According to r²SCAN, Sn$_2$Se$_3$ in R$\bar{3}$c has an a of 7.004 angstrom, a lattice constant c of 19.65 angstrom, a ρ$_{calc}$ of 5.661 g cm⁻³, an average nearest-neighbor distance ⟨d$_{NN}$⟩ of 2.781 angstrom and a shortest interatomic distance of 2.781 angstrom.

At the rev-vdW-DF2 level, KLi$_6$IrO$_6$ in R$\bar{3}$m shows a density of states within about 0.4 eV of the Fermi energy of 0.315 states/eV per atom, a spin polarization near E$_F$ of -69.83 % and a largest atomic spin magnetic moment of 1.154 μ_B.